Simulation summary

| Crystal | System | Functional | Remark | Negative of the energy of occupied level 1 relative to vacuum, counted from the highest, degenerate levels grouped [eV] | Negative of the energy of occupied level 2 relative to vacuum, counted from the highest, degenerate levels grouped [eV] | Negative of the energy of occupied level 3 relative to vacuum, counted from the highest, degenerate levels grouped [eV] | Negative of the energy of occupied level 4 relative to vacuum, counted from the highest, degenerate levels grouped [eV] | Negative of the energy of occupied level 5 relative to vacuum, counted from the highest, degenerate levels grouped [eV] | Negative of the energy of occupied level 6 relative to vacuum, counted from the highest, degenerate levels grouped [eV] |
|---|---|---|---|---|---|---|---|---|---|
| gaseous RuCl2Br2 | name: dibromodichlororuthenium | G0W0@ωB97X-D3(BJ)//ωB97X-D3(BJ) | not checked against measurements | 9.6 | 11.0 | 11.3 | 11.4 | 12.3 | 12.5 |